First-principles data

formula; space group; system; theory; remark; result
MgO; Fm-3m; vacancy of Mg next to a vacancy of O, charge -1, spin 1/2, about C4v symmetry, nucleus: O with 5 Mg at 1.99 to 2.06 Å, 4.81 Å from the atom with the most spin, mean of 4 alike; r2SCAN on HSE06 geometries; in a test radical the isotropic part was over 25% off the all-electron value; "isotropic ¹⁷O hyperfine constant A_iso -8.49 MHz; b(¹⁷O) in A∥ = a + 2b -1.93 MHz"
alpha-quartz SiO2; P3_221; As–H defect pair (As_{Si}–H_{i}), charge +1, spin 1/2, about C1 symmetry, nucleus: O with 1 Si at 1.65 Å and 1 As at 1.72 Å, 1.72 Å from the atom with the most spin; PBEsol on HSE06 geometries; this charge is never the stable one; "isotropic ¹⁷O hyperfine constant A_iso -48.9 MHz; b(¹⁷O) in A∥ = a + 2b -7.84 MHz; eQV_zz/h at the ¹⁷O nucleus -7.82 MHz; ∫(ρ↑ − ρ↓) dV over the atom's Voronoi cell 0.045 electrons"
α-Al2O3; R-3c; vacancy–H defect pair (V_{O}–H_{i}), charge 0, spin 1/2, about C1 symmetry, nucleus: O with 4 Al at 1.80 to 2.02 Å, 2.02 Å from the atom with the most spin; r2SCAN on HSE06 geometries; "this charge is never the stable one; in a test radical the isotropic part was over 25% off the all-electron value"; "isotropic ¹⁷O hyperfine constant A_iso -134 MHz; b(¹⁷O) in A∥ = a + 2b -11.1 MHz"
beta-Ga2O3; -; O–O defect pair (O_{i}–O_{i}), charge +1, spin 1/2, about C1 symmetry, nucleus: O with 1 O at 1.43 Å and 1 Ga at 1.86 Å, part of the defect, 2.53 Å from the atom with the most spin; r2SCAN on HSE06 geometries; "this charge is never the stable one; in a test radical the isotropic part was over 25% off the all-electron value"; "isotropic ¹⁷O hyperfine constant A_iso -2.19 MHz; b(¹⁷O) in A∥ = a + 2b -4.94 MHz"
monoclinic HfO2; P21/c; C on O's site next to interstitial F, charge 0, spin 1/2, on the O site with 3 Hf at a mean 2.08 Å, about C1 symmetry, nucleus: O with 4 Hf at 2.10 to 2.26 Å, 2.72 Å from the atom with the most spin; PBEsol on HSE06 geometries; a lower, rearranged state exists; "isotropic ¹⁷O hyperfine constant A_iso -14.4 MHz; b(¹⁷O) in A∥ = a + 2b -3.55 MHz; eQV_zz/h at the ¹⁷O nucleus -1.05 MHz; ∫(ρ↑ − ρ↓) dV over the atom's Voronoi cell 0.028 electrons"
bixbyite In2O3; Ia-3; Mg on In's site next to a vacancy of In, charge 0, spin 1, on the In site with 6 O at a mean 2.18 Å and the In site with 6 O at a mean 2.19 Å, about C1 symmetry, nucleus: O with 1 O at 1.21 Å, with the most spin; r2SCAN on HSE06 geometries; in a test radical the isotropic part was over 25% off the all-electron value; "isotropic ¹⁷O hyperfine constant A_iso -57.3 MHz; b(¹⁷O) in A∥ = a + 2b 43.1 MHz"
ZnO; -; Cu dopant on a Zn site (Cu_{Zn}), charge +1, spin 1, about C1 symmetry, nucleus: O with 1 Cu at 1.91 Å and 3 Zn at 1.99 to 2.02 Å, 1.91 Å from the atom with the most spin; HSE06; -; "isotropic ¹⁷O hyperfine constant A_iso -6.72 MHz; b(¹⁷O) in A∥ = a + 2b 5.20 MHz; ∫(ρ↑ − ρ↓) dV over the atom's Voronoi cell 0.117 electrons; s-projected spin magnetization within the atom's PAW sphere 0.003 electrons; integrated p spin density inside the atomic PAW sphere 0.106 electrons"
InGaZnO4; P2/m; Sn–Zn defect pair (Sn_{In}–Zn_{Ga}), Ga and Zn ordered in rows, charge +1, spin 1/2, on the In site with 6 O at a mean 2.19 Å, about Cs symmetry, nucleus: O with 1 Ga at 1.94 Å and 2 Zn at 2.06 to 2.07 Å, with the most spin; PBEsol on HSE06 geometries; not a gapped ground state in this method; "isotropic ¹⁷O hyperfine constant A_iso -18.1 MHz; b(¹⁷O) in A∥ = a + 2b -56.3 MHz; eQV_zz/h at the ¹⁷O nucleus -3.58 MHz; ∫(ρ↑ − ρ↓) dV over the atom's Voronoi cell 0.393 electrons"
zircon-type HfSiO4; -; vacancy–H defect pair (V_{O}–H_{i}), charge -2, spin 1/2, about C1 symmetry, nucleus: O with 1 Si at 1.62 Å and 2 Hf at 2.17 to 2.19 Å, 3.7 Å from the atom with the most spin; PBEsol on HSE06 geometries; -; "isotropic ¹⁷O hyperfine constant A_iso -10.0 MHz; b(¹⁷O) in A∥ = a + 2b -2.43 MHz; eQV_zz/h at the ¹⁷O nucleus -2.60 MHz; ∫(ρ↑ − ρ↓) dV over the atom's Voronoi cell 0.042 electrons"
HfZrO4; Pc; Ga on Hf's site, polar orthorhombic phase, Hf and Zr in alternate (001) planes, charge -2, spin 1/2, about C1 symmetry, nucleus: O with 1 Ga at 1.96 Å, 1 Hf at 2.07 Å and 1 Zr at 2.09 Å, 1.96 Å from the atom with the most spin; PBEsol on HSE06 geometries; this charge is never the stable one; "isotropic ¹⁷O hyperfine constant A_iso -80.3 MHz; b(¹⁷O) in A∥ = a + 2b -8.79 MHz; ∫(ρ↑ − ρ↓) dV over the atom's Voronoi cell 0.065 electrons"
monoclinic ZrO2; P21/c; vacancy of O, charge +1, spin 1/2, on the O site with 3 Zr at a mean 2.09 Å, about C1 symmetry, nucleus: O with 4 Zr at 2.12 to 2.36 Å, 4.43 Å from the atom with the most spin; PBEsol on HSE06 geometries; -; "isotropic ¹⁷O hyperfine constant A_iso -4.53 MHz; b(¹⁷O) in A∥ = a + 2b -3.25 MHz; eQV_zz/h at the ¹⁷O nucleus -0.63 MHz; ∫(ρ↑ − ρ↓) dV over the atom's Voronoi cell 0.058 electrons"
cassiterite (SnO2); -; Fe dopant on a Sn site (Fe_{Sn}), charge 0, spin 2, about D2h symmetry, nucleus: O with 3 Sn at 2.05 to 2.07 Å, 4.69 Å from the atom with the most spin, mean of 2 alike; r2SCAN on HSE06 geometries; in a test radical the isotropic part was over 25% off the all-electron value; "isotropic ¹⁷O hyperfine constant A_iso -2.46 MHz; b(¹⁷O) in A∥ = a + 2b -0.40 MHz"